Calculated properties

| compound | symmetry | system | functional | remark | CBM depth below vacuum [eV] | observed |
|---|---|---|---|---|---|---|
| Ga2TeSe | R3m | sheet, 4 layers | r2SCAN+D3(BJ) | doubtful | 3.66 | - |
| wurtzite AlSb | P63mc | (11-20) surface, 8.8 Å film | TPSS | - | 3.75 | AlSb (cubic, F-43m): electron affinity 3.6 eV |
| indium monotelluride (InTe) | R3m | two-dimensional crystal, 1 layer thick | PBE | - | 3.86 | - |
| Ge2Sb2Se5 | P-3m1 | sheet, 1 layer | LDA | - | 4.95 | - |
| Al₆As₅P | Cm | (010) slab, 6.0 Å slab | HSE06@PBE | - | 4.82 | - |
| GaAlAs2 | P3m1 | (11-20) surface, 4.0 Å film | PBEsol | - | 3.65 | - |
| MnPtS4 | P2/m | sheet, 2 layers | rev-vdW-DF2 | - | 5.83 | - |
| In4TeSeS2 | - | sheet | PBE+D3(BJ) | doubtful | 4.46 | - |